DFT results

r2SCAN gives rhombohedral Ag3 Fr3 Sb2 (space group R-3m, No. 166) a bulk modulus B_0 of 17 GPa. PBEsol predicts that CdSiN2 (space group I-42d) has a calculated largest gap near E_F of 1.797 eV and a calculated energy gap between occupied and unoccupied states of 1.797 eV. HSE03 predicts that Ta substituting for W in NbWTe4 (space group P-3m1) (1 in 6) has a density of states N(E) averaged over approximately E_F ± 0.4 eV of 0.493 states/eV per atom. PBEsol gives monoclinic Ag18 Ca9 Cd2 Ga16 (space group C2/m, No. 12) (far pair) a density of states N(E) averaged over approximately E_F ± 0.4 eV of 0.475 states/eV per atom and an E_int of the pair (< 0 for attraction) of -0.030 eV. PBEsol predicts that hexagonal In3 Sn3 Y10 (space group P-62m, No. 189) has a density of states N(E) averaged over approximately E_F ± 0.4 eV of 0.944 states/eV per atom. LDA gives hexagonal Sn1 Zr2 (space group P63/mmc, No. 194) a density of states N(E) averaged over approximately E_F ± 0.4 eV of 0.692 states/eV per atom. r2SCAN gives the (11-20) surface of BaSrPt2Ga2 (space group P-3m1) (4.4 Å film) a surface formation energy of 0.7 J/m². r2SCAN predicts that a Fe dopant on a Pt site (site 2 of 2) in tetragonal Au1 Pt3 Zn4 (space group P4/mmm, No. 123) (1 in 12) has a density of states N(E) averaged over approximately E_F ± 0.4 eV of 0.271 states/eV per atom, a spin polarization ratio near the Fermi energy of -12.72 %, a net magnetic moment of the simulation cell (spin only) of 2.343 μB and a maximum site-projected spin moment of 2.727 μB. r2SCAN gives a neutral La vacancy in La2CuZnSi2 (space group P-6m2) (24-atom cell, from the pure elements) a defect formation energy of 4.1 eV. PET-OMat-S (machine-learned potential) gives the (100) surface of Ti4NbN4 (space group I4/m) (6.7 Å film) a surface formation energy of 2.2 J/m². HSE06 predicts that the (001) orthorhombic Gd1 O3 V1 surface (space group Pnma, No. 62) (5.3 Å film) (remark: not the ground state; doubtful) has a calculated E_g of 2.1 eV. LDA predicts that monoclinic Nb5 Sn1 (space group C2/m, No. 12) has a density of states N(E) averaged over approximately E_F ± 0.4 eV of 0.877 states/eV per atom. r2SCAN predicts that Cu2ZnGeS2Se2 (space group Pmn21) has a unit-cell parameter a of 7.676 angstrom, a b-axis length of 6.644 angstrom, a c-axis length of 6.306 angstrom, a density ρ of 5.031 g/cc, a mean nearest-neighbour (NN) spacing of 2.302 angstrom and a shortest interatomic distance of 2.254 angstrom. optB88-vdW predicts that the (110) tetragonal Au1 Ca2 Pt1 surface (space group P4/mmm, No. 123) (12.4 Å film) has a calculated E_g of 0.0 eV. r2SCAN predicts that a Li dopant on a Si site in hexagonal Ba1 Si2 (space group P6/mmm, No. 191) (1 in 24) has a substitutional energy of -0.9 eV. HSEsol gives an Al dopant on a Si site in tetragonal C1 La1 Mo2 Si2 (space group P4/mmm, No. 123) (1 in 8) a density of states N(E) averaged over approximately E_F ± 0.4 eV of 0.339 states/eV per atom.